| crystal | symmetry | case | functional | remark | Eb (positive if bound) [eV] |
|---|---|---|---|---|---|
| Cu | Fm-3m | pair of substitutional P and S atoms on the Cu sublattice, 108-site cell, d_pair = 4.44 Å, site-to-site distance 4.37 Å, 2 host neighbors in common | r²SCAN | this method missed its lab check on indium's pairs in Cu and Ag | -0.069 |